* Ru₄Ge₃Si [R3, rhombohedral], neutral Ru on the Si site (Ru_{Si}), relative to the pure elements, supercell of 32 atoms: optB88-vdW (remark: doubtful: it includes the strain energy of another functional's geometry) formation energy E_f 2.48 eV